Computed values

A neutral indium vacancy defect (Vac_In) (6-fold site) in a sheet of In₃Se₄ (28-atom simulation cell) was studied in r2SCAN+SOC, where its near-Fermi-level density of states (DOS, window half-width ≈ 0.4 eV) equals 0.074 states/eV per atom.
Silver at the gold position (Ag_Au) in tetra-auricupride (CuAu) (substitution level 1/16) was studied in TASK, where its near-Fermi-level density of states (DOS, window half-width ≈ 0.4 eV) equals 0.243 states/eV per atom.
SnAuSb (F4̄3m) was studied in HSE12s, where its near-Fermi-level density of states (DOS, window half-width ≈ 0.4 eV) equals 0.303 states/eV per atom.
Within r²SCAN, Sn₄Rh₆La (P6̄m2) is found to have a near-Fermi-level density of states (DOS, window half-width ≈ 0.4 eV) of 0.459 states/eV per atom.